DFT results

vdW-DF2 run on La2Pd4ZnAl3 (space group C222), Ba substituting for La, 1 in 8 (remark: doubtful: it includes the strain energy of another functional's geometry) finished: substitution energy = 0.28 eV
PET-OMAD-S (machine-learned potential) run on Ta2CN (space group P-6m2), Si substituting for C, 1 in 8 finished: substitution energy = 2.91 eV
PBEsol+D3(BJ) run on As₃Ga₂In₂P (space group Pm), neutral missing In atom (next to 3 As and 1 P), 32 atoms per supercell (remark: doubtful) finished: net spin moment of the cell = 0.000 μB, largest spin moment on one atom = 0.001 μB
r²SCAN+SOC run on La₆P₂S₃Si (space group C2/m), neutral Si self-interstitial, 36-atom supercell, referenced to the pure elements (remark: doubtful: it includes the strain energy of another functional's geometry) finished: formation energy = 1.57 eV
r²SCAN+rVV10 run on B2 CoAl (space group Pm-3m) finished: density of states within about 0.4 eV of the Fermi level = 0.456 states/eV per atom
LDA run on Ca₄NSn₂(001) (space group I4₁/amd), 7.2 Å thick layer finished: calculated band gap = 0.00 eV
r2SCAN run on Ga₄HgSb₄Se (space group R3m), Zn dopant on a Ga site (site 4 of 4), substitution level 1/16 finished: substitution energy = 0.45 eV
r2SCAN run on Au₂RhY (space group P4/mmm), Sr dopant on an Y site, substitution level 1/8 finished: lattice constant a = 4.082 Å, lattice constant c = 4.379 Å, mean distance from the doped site to its 12 nearest neighbours = 3.007 Å, change in volume per atom = 0.742 %